Calculations on MnOsAl3 (P4/mmm, tetragonal) with DFT (r2SCAN) yield a highest magnetic moment on any atom of 3.06 μ_B, a μ_0M_s of 0.49 T, an absolute DOS spin polarization at E_F of 10 % and a FM stabilisation energy against the most favourable competing order of 10 meV per magnetic atom.